First-principles data

crystal; space group; functional; formation energy [eV/atom]
SrCa2Sn; Cmcm; r2SCAN; -0.52
hexagonal GeTaS2; #194; r2SCAN; -0.77
CdSnBi2; I-42d; r²SCAN+rVV10; 0.08
cubic Sc12Ni6In; #204; r2SCAN; -0.38
monoclinic Pd3PtGe4; #6; r2SCAN; -0.44
BaPb3S4; Cmmm; r²SCAN+rVV10; -1.10
monoclinic Li2PuSbSe4; #10; r2SCAN; -1.23
orthorhombic BaAuBi3; #31; r²SCAN+rVV10; -0.45
orthorhombic YRhGe; #62; r2SCAN; -1.05
orthorhombic LuPtGe; #62; r2SCAN; -1.18
cubic Rb2PdF6; #225; r2SCAN; -2.34
tetragonal La2PS; #123; r²SCAN+rVV10; -2.19
orthorhombic Sr4N2Cl5; #71; r²SCAN+rVV10; -2.23
KZnPuCl6; P-31c; r²SCAN+rVV10; -2.06
CsCaPuBr6; P-31c; r²SCAN+U; -2.13
monoclinic Pd8BAs2; #12; r2SCAN; -0.26
tetragonal Mg3CrAu12; #123; r2SCAN; -0.30
tetragonal LaRh2SnGe; #129; r2SCAN; -0.90
Au2Si; Pna21; r2SCAN; 0.00
tetragonal V2PdPt; #123; r2SCAN; -0.44
orthorhombic Ti5MoMn6; #71; r2SCAN; -0.09
Y3Pd4As4; Immm; r2SCAN; -1.12
orthorhombic RbKAs; #51; r²SCAN+rVV10; -0.45
orthorhombic Sc6Rh5Si; #65; r2SCAN; -0.97